Computed values

the reaction CH2OH* → HCHO* + H* on Rh(111)
functional: harmonic transition-state theory on r2SCAN+rVV10//rev-vdW-DF2
remark: the same calculation in rev-vdW-DF2 missed its lab check on barriers; the slab's lower magnetic state isn't used
decadic logarithm of the forward rate coefficient in s⁻¹ at 200 °C: 6.6
decadic logarithm of the forward rate coefficient in s⁻¹ at 300 °C: 7.8
decadic logarithm of the forward rate coefficient in s⁻¹ at 400 °C: 8.6
base-10 logarithm of the per-site reverse rate constant in s⁻¹ at 300 °C and unit coverages: 4.4

SiBr(CH₃)₃(ads) → Si(CH₃)₃(ads) + Br(ads) on the Mo(110) surface
functional: harmonic transition-state theory on RPBE//rev-vdW-DF2
remark: the reactant is unbound in this method, so this means little
decadic logarithm of the forward rate coefficient in s⁻¹ at 200 °C: 7.9
decadic logarithm of the forward rate coefficient in s⁻¹ at 300 °C: 8.7
decadic logarithm of the forward rate coefficient in s⁻¹ at 400 °C: 9.2

splitting of surface-bound MoOBr₄ into surface-bound MoBr₄ and one oxygen adatom on the (001) face of beta-Mo₂N terminated by molybdenum and nitrogen
functional: harmonic transition-state theory on r2SCAN+rVV10//rev-vdW-DF2
remark: the same calculation in rev-vdW-DF2 missed its lab check on barriers; the path may rise further; a much lower path may exist; only an estimate, as no saddle converged; further bonds break past the saddle
decadic logarithm of the forward rate coefficient in s⁻¹ at 200 °C: -3.5
decadic logarithm of the forward rate coefficient in s⁻¹ at 300 °C: -0.7
decadic logarithm of the forward rate coefficient in s⁻¹ at 400 °C: 1.3
reactive sticking coefficient at 300 °C (log10): 0.0

OH(a) → H(a) + O(a) on the (0001) face of ruthenium precovered with oxygen at 7.9 atoms/nm², supercell area of 1.02 nm²
functional: harmonic transition-state theory on rev-vdW-DF2
remark: this method missed its lab check on clean surfaces' barriers
decadic logarithm of the forward rate coefficient in s⁻¹ at 200 °C: 0.5
decadic logarithm of the forward rate coefficient in s⁻¹ at 300 °C: 2.6
decadic logarithm of the forward rate coefficient in s⁻¹ at 400 °C: 4.1
base-10 logarithm of the per-site reverse rate constant in s⁻¹ at 300 °C and unit coverages: 3.2

Al(C₂H₅)₃Br* → Al(C₂H₅)₂Br* + C₂H₅* on Al-terminated Al₃Ta(110)
functional: harmonic transition-state theory on r2SCAN+rVV10//rev-vdW-DF2
remark: the same calculation in rev-vdW-DF2 missed its lab check on barriers; only an estimate, as no saddle converged
decadic logarithm of the forward rate coefficient in s⁻¹ at 200 °C: 7.6
decadic logarithm of the forward rate coefficient in s⁻¹ at 300 °C: 8.6
decadic logarithm of the forward rate coefficient in s⁻¹ at 400 °C: 9.2
base-10 logarithm of the per-site reverse rate constant in s⁻¹ at 300 °C and unit coverages: 2.5

reaction Ir(EtCp)(cod)* + H* → Ir(cod)* + EtCpH* on Ir(111), EtCpH: 1-ethylcyclopentadiene, cod: 1,5-cyclooctadiene
functional: harmonic transition-state theory on RPBE//rev-vdW-DF2
remark: the path may rise further; only an estimate, as no saddle converged
log10 k_fwd (s⁻¹ per site, unit coverages) at 200 °C: -4.9
log10 k_fwd (s⁻¹ per site, unit coverages) at 300 °C: -2.0
log10 k_fwd (s⁻¹ per site, unit coverages) at 400 °C: 0.0
base-10 logarithm of the per-site reverse rate constant in s⁻¹ at 300 °C and unit coverages: -12.9

elementary step SiHF₂* + * → SiF₂* + H* on C54-TiSi₂(111) with Si termination
functional: harmonic transition-state theory on rev-vdW-DF2
remark: this method missed its lab check on barriers
decadic logarithm of the forward rate coefficient in s⁻¹ at 200 °C: 10.0
decadic logarithm of the forward rate coefficient in s⁻¹ at 300 °C: 10.4
decadic logarithm of the forward rate coefficient in s⁻¹ at 400 °C: 10.6
base-10 logarithm of the per-site reverse rate constant in s⁻¹ at 300 °C and unit coverages: 9.2

surface step AlF* + H* → Al* + HF* on the Al/Co-terminated CoAl(110) surface
functional: harmonic transition-state theory on r2SCAN+rVV10//rev-vdW-DF2
remark: the same calculation in rev-vdW-DF2 missed its lab check on barriers; the slab's lower magnetic state isn't used
log10 k_fwd (s⁻¹ per site, unit coverages) at 200 °C: -19.1
log10 k_fwd (s⁻¹ per site, unit coverages) at 300 °C: -13.4
log10 k_fwd (s⁻¹ per site, unit coverages) at 400 °C: -9.3
base-10 logarithm of the per-site reverse rate constant in s⁻¹ at 300 °C and unit coverages: 12.3